Computed values

single-layer NbOCl2 with the NbOI2-type structure, at +4% strain along the halogen-bridged axis with the other axis held, relaxed from a polar start by DFT-PBEsol (remark: not checked against measurements) -> 2D stress along the metal-oxygen chain axis (positive if tensile) 0.26 N/m, 2D stress along the halogen-bridged axis (positive if tensile) 2.54 N/m